First-principles data

Within r²SCAN, tetragonal Rb2AlF5 (dirubidium pentafluoroaluminate) [P4/mmm] is found to have a m* of holes parallel to the (001) plane of 24 m0 and a mh* along c of 29 m0.
tetragonal Al5Ti4 [I4/mmm] was studied in r²SCAN, where its magnetization M equals 0.00 μ_B/atom.
Sr2MoO4 [Immm] was studied in r2SCAN+U, where its DOS(EF) equals 0.096 per eV per atom.
Within r²SCAN, Nb4InC2Se [P-6m2] is found to have a DOS(EF) of 0.37 per eV per atom.